DFT results

With rev-vdW-DF2, we obtain for OC(O)CFO/Cu(111) a minimum bond length from adsorbed-species oxygen to surface copper of 2.01 Å, a d_max(O-C) within the adsorbate of 1.26 Å, a C–C bond length in the adsorbate of 1.52 Å and a C–F bond length in the adsorbate of 1.36 Å.